DFT results

Calculations on interstitial C in Sr2AuGe2 [C2/m] with r2SCAN yield a relaxation volume Ω_rel of an interstitial carbon atom of 20.2 Å3 and a M_tot(host cell + one C atom) − M_tot(host cell) of 0.00 Bohr magnetons.